Calculated properties

r2SCAN+D4 run on C₂NS₂Cl₃ (space group P1̄) finished: density = 2.16 g/cm³, energy above competing phases = 151 meV/atom
r2SCAN run on Al₆ZnNi₂Y (space group P6/mmm) finished: density = 4.49 g/cm³, energy above competing phases = 196 meV/atom, cohesive energy = 4.00 eV/atom, states at Fermi level = 0.46 per eV per atom
r2SCAN+U run on RuNiKO₄ (space group Pm) finished: density = 4.48 g/cm³
PBE run on defect chalcopyrite Ga₂ZnS₄ (space group I4̄) finished: density = 3.65 g/cm³, energy above competing phases = -27 meV/atom, cohesive energy = 3.40 eV/atom [measured: density 3.7 g/cm³]
r2SCAN run on Os₂WTiB₂ (space group P6̄2m), spin polarization neglected finished: density = 15.00 g/cm³, cohesive energy = 7.45 eV/atom, states at Fermi level = 0.31 per eV per atom
r2SCAN+U run on TiCoCs₄O₆ (space group Amm2) finished: density = 4.42 g/cm³, energy above competing phases = 32 meV/atom
r2SCAN run on NaMgPO₄·H₂O (space group Pmn2₁) finished: density = 2.66 g/cm³, energy above competing phases = 18 meV/atom, cohesive energy = 4.70 eV/atom
PBE run on LaRhGe (space group P4/nmm) finished: density = 7.85 g/cm³, energy above competing phases = 37 meV/atom, cohesive energy = 5.43 eV/atom, states at Fermi level = 0.71 per eV per atom
r2SCAN run on LiCu5Si2 (space group P21/m) finished: density = 6.75 g/cm³, energy above competing phases = 40 meV/atom, cohesive energy = 3.92 eV/atom, states at Fermi level = 0.26 per eV per atom
r2SCAN run on Sc₄YN₅ (space group I4/mmm) finished: density = 4.65 g/cm³, energy above competing phases = 55 meV/atom, cohesive energy = 6.50 eV/atom
BEEF-vdW run on rock-salt LaAs (space group Fm-3m) finished: density = 5.89 g/cm³, states at Fermi level = 0.02 per eV per atom
PBE run on Na₂OHI (space group C2/c) finished: density = 2.49 g/cm³, energy above competing phases = 15 meV/atom, cohesive energy = 3.06 eV/atom